First-principles data

r2SCAN meta-GGA gives an O atom (bonded to 1 In, 1 Ga and 1 Zn; 3.92 Å from the defect) at an O vacancy holding one H (charge -1; as H on metal; the missing O was bonded to 2 In and 1 Ga; nearest metals Zn at 1.7 Å, In at 2.0 Å, In at 2.5 Å, Zn at 3.0 Å and Ga at 3.5 Å) in amorphous phase of InGaZnO4 (270 K/ps quench) (remark: not checked against measurements; a learned potential made the glass; it may ionize in a larger cell; metals trap two of the electrons, and in HSE06 such forms are almost never as stable as charge +1; without the cell's charged background, about 0.2 eV higher per unit of positive charge; with the core hole its sign may differ) an O 1s binding energy shift without final-state effects, relative to the O average in the defect-free film of -0.44 eV and an initial-state O 1s core-level binding energy shift relative to the same atom in the defect-free structure of -0.03 eV.